Computed values

## amorphous HfO2 with 6.7 OH/nm², reaction O-[C3H9Si]* + HfCpCl3 → O-Hf(C5H5)Cl2* + [C3H9Si]Cl (HfCpCl3 = trichloro(cyclopentadienyl)hafnium) at a full inhibitor layer of (dimethylamino)trimethylsilane (bound by SiMe3(NMe2) + H* → SiC3H9* + C2H7N; 2.5 per nm²), 1.19 nm² cell, gas at 10 Pa
transition-state theory on rev-vdW-DF2//r²SCAN+rVV10 results
remark: not checked against measurements; one patch of a glass that a learned potential made; with estimated vibrations
log₁₀ of the net reaction rate per surface site (s⁻¹) at 150 °C, side reactions ignored: -24.4
log₁₀ of the net reaction rate per surface site (s⁻¹) at 250 °C, side reactions ignored: -20.3
log₁₀ of the net reaction rate per surface site (s⁻¹) at 350 °C, side reactions ignored: -17.6

## bare W(110), reaction HfCl4 → HfCl3* + Cl* at a full inhibitor layer of phenylphosphonic acid (bound by PhPO3H2 → PC6H6O3* + ½ H2; 2.0 per nm²), 1.48 nm² cell, gas at 10 Pa
transition-state theory on r²SCAN+rVV10 results
remark: not checked against measurements; the product can fall back, so it assumes a further step that takes 1 s; with estimated vibrations
log₁₀ of the net reaction rate per surface site (s⁻¹) at 150 °C, side reactions ignored: -2.8
log₁₀ of the net reaction rate per surface site (s⁻¹) at 250 °C, side reactions ignored: -2.6
log₁₀ of the net reaction rate per surface site (s⁻¹) at 350 °C, side reactions ignored: -4.2

## bare Cu(111), reaction C8H20NSi* + H2 → SiMe2(nBu)(NMe2) + H* at a full inhibitor layer of butyl(dimethylamino)dimethylsilane (bound by SiMe2(nBu)(NMe2) → SiC8H20N* + ½ H2; 1.3 per nm²), 1.48 nm² cell
RPBE//r²SCAN+rVV10 results
remark: r2SCAN+rVV10 missed its lab check on layers' densities and losses
activation barrier from the adsorbed state: 0.85 eV
ETS − E(separated reactants): 0.88 eV
highest barrier measured from an on-path minimum: 0.94 eV
reaction energy from the separated reactants to the adsorbed products: -1.16 eV
reaction energy between isolated reactants and isolated products: -2.06 eV
desorption energy of the gaseous by-product: -0.90 eV

## clean Ru(0001), reaction Cu(hfac)2 → Cu(hfac)* + hfac* (Cu(hfac)2 = bis(hexafluoroacetylacetonato)copper) at a full inhibitor layer of aniline (bound by aniline → C6H6N* + ½ H2; 1.9 per nm²), less one molecule per cell,, 1.57 nm² cell, gas at 10 Pa
transition-state theory on rev-vdW-DF2//r²SCAN+rVV10 results
remark: not checked against measurements; from a constrained structure, not a true saddle; with estimated vibrations
log₁₀ of the net reaction rate per surface site (s⁻¹) at 150 °C, side reactions ignored: 4.1
log₁₀ of the net reaction rate per surface site (s⁻¹) at 250 °C, side reactions ignored: 4.0
log₁₀ of the net reaction rate per surface site (s⁻¹) at 350 °C, side reactions ignored: 3.8

## amorphous SiO2 at an OH density of 4.1 per nm² on which Ru(cymene)(chd) has bound as O-Ru(cymene)(chd·H)* by taking H from a surface O-H*, reaction Ru(cymene)(chd·H)* + H2 → Ru(chd·H)(H2)* + cymene (with further changes of bonds), 1.45 nm² cell
rev-vdW-DF2//r²SCAN+rVV10 results
remark: not checked against measurements; one patch of a glass that a learned potential made; other bonds change too; the precursor's own reaction is doubtful; the slab has a lower form
reaction energy from the separated reactants to the adsorbed products: 0.71 eV
reaction energy between isolated reactants and isolated products: 1.59 eV
desorption energy of the gaseous by-product: 0.88 eV

## clean TiN(100) surface, reaction MoCl5 → MoCl4* + Cl* at a full inhibitor layer of pentanenitrile (bound by BuCN → C5H8N* + ½ H2; 2.8 per nm²), less one molecule per cell,, 1.78 nm² cell, gas at 10 Pa
transition-state theory on r²SCAN+rVV10 results
remark: not checked against measurements; an unconfirmed saddle; its electronic state is in doubt; with estimated vibrations
Arrhenius parameter Ea for the rate constant from the adsorbed state at 400 °C: 0.51 eV
log10 of the prefactor of the reaction from the adsorbed state in s⁻¹ at 400 °C: 13.2
log10 of the rate constant from the adsorbed state in s⁻¹ at 400 °C: 9.4
base-10 logarithm of the reverse rate coefficient in s⁻¹ at 400 °C: 8.4
log₁₀ of the forward reaction rate per surface site (s⁻¹) at 400 °C, back reaction ignored: 4.1